[r2SCAN] GdGa2 (P6/mmm): C_abs/V of a small sphere in water (400–700 nm) = 14 μm²/μm³, C_abs/V of a small sphere in water (700–1350 nm) = 5.9 μm²/μm³
[r2SCAN] Pt8ZnB2 (C2/m): ⟨V_Bader⟩(Pt) = 16.5 Å³, ⟨V_Bader⟩(Zn) = 10.2 Å³, ⟨V_Bader⟩(B) = 5.3 Å³
[r2SCAN] Cu5Au4 (P-1): NN Cu–Au separation = 2.59 angstrom, closest Cu–Cu contact distance = 2.61 angstrom
[r2SCAN+rVV10] K2Y2NpSe6 (C2/m): atomic volume = 31.0 Å^3/atom
[r2SCAN] Ag6SeS2 (C2/m): hole effective mass along the b axis = 0.22 m_0, effective mass of holes at 6° to the a-axis = 1.8 m_0, valence-band hole effective mass at an angle of 6° to the reciprocal axis c* = 14 m_0
[r2SCAN] Nb2Ru3Sn2 (R3m): electron band mass = 0.31 m_0
[r2SCAN] LaScCu2As4 (P4mm): C_abs/V of a small sphere in water (400–700 nm) = 14 μm²/μm³, C_abs/V of a small sphere in water (700–1350 nm) = 6.2 μm²/μm³
[r2SCAN] Bi2TiO5 (Cmc2_1): ⟨V_Bader⟩(Bi) = 19.5 Å³, ⟨V_Bader⟩(Ti) = 8.4 Å³, ⟨V_Bader⟩(O) = 15.4 Å³